{"compound": "amorphous SiO2 surface bearing 4.1 OH groups per nm²", "system": "reaction [C4H10O3P]* + Mo(CO)6 → [C4H10O3P]Mo(CO)5* + CO at a full inhibitor layer of butylphosphonic acid (bound by BuPO3H2 + OH* → PC4H10O3* + H2O; 3.4 per nm²), 1.45 nm² of surface per supercell", "method": "ωB97M-V//r²SCAN+rVV10", "remark": "not checked against measurements; an unconfirmed saddle; one patch of a glass that a learned potential made; the slab has a lower form", "ΔE_TS (vs. separated reactants) [eV]": 0.48, "E_TS − E_IS, with the adsorbed state as initial state (IS) [eV]": 1.37}